r2SCAN meta-GGA run on Nb2VSn (Ama2), (010) surface, 11.0 Å film finished: theoretical band gap Eg = 0.00 eV
HSE06@PBE run on GaAlN2 (Pmn21) finished: theoretical minimum direct band gap = 4.035 eV
DFT (PBE) run on Fe (I4/mmm), neutral B interstitial, supercell size: 32 atoms, reference: pure elements finished: E_form = 0.52 eV
PBE0 run on Cd3Zn3S4Se2 (P3m1), Bi substitutional on Cd (site 2 of 3), 1 of 9 replaced finished: theoretical largest energy gap near the Fermi level = 2.146 eV, theoretical electronic gap between occupied and empty levels = 0.698 eV, total magnetic moment per cell = 0.981 Bohr magnetons, maximum spin magnetic moment on a single atom = 0.197 Bohr magnetons